Compound & Symmetry & Case & Method & Remark & Result \\
\hline
monoclinic As2Se3 & - & Co substituting for As, 4e position, CN = 3 (Se), average neighbour distance 2.42 Å & r2SCAN+rVV10 & - & distance from the Co atom to its nearest neighbour, Se (charge -1) 2.36 Å; displacement of the Co atom from the lattice site (charge -1) 0.51 Å \\
rutile GeO2 & P42/mnm & Zn on Ge's site, charge +1, spin 3/2, about C2h symmetry, nucleus: Ge with 6 O at 1.82 to 1.93 Å, 1.93 Å from the atom with the most spin, mean of 2 alike & DD-PBE0 on HSE06 geometries & - & quadrupole coupling eQVzz/h of ⁷³Ge 19.6 MHz; net spin on the atom (in its Voronoi cell) -0.009 electrons \\
a-InGaZnO (In:Ga:Zn = 2:1:2) & - & O atom (bonded to 3 In; 1.64 Å from the defect) at interstitial H (charge -1; as a hydroxyl; nearest metals Zn at 2.4 Å, Zn at 2.5 Å, In at 2.7 Å, In at 2.9 Å and In at 3.0 Å) & DFT-r2SCAN & not checked against measurements; a learned potential made the glass; it may ionize in a larger cell; metals trap two of the electrons, and in HSE06 such forms are almost never as stable as charge +1; includes a lasting rearrangement of the glass; without the cell's charged background, about 0.2 eV higher per unit of positive charge; with the core hole its sign may differ & initial-state O 1s binding-energy shift (relative to its element's mean in the defect-free film) -0.42 eV; initial-state O 1s binding-energy shift (relative to the same atom without the defect) -0.04 eV \\
gas-phase protolysis of the Ru–Cp bond in Ru(C2H5)Cp(CO)2 by CH3CH2OH, giving Ru(CH3CH2O)(C2H5)(CO)2 + CpH & - & - & ωB97X-D3(BJ) & - & Ru-C distance (reacting bond in the first reactant) 2.25 Å; Ru-C Mayer bond order (reacting bond in the first reactant) 1.82; Hirshfeld charge on the Ru in the first reactant 0.33 e; H-O distance (reacting bond in the second reactant) 0.96 Å; H-O Mayer bond order (reacting bond in the second reactant) 0.98 \\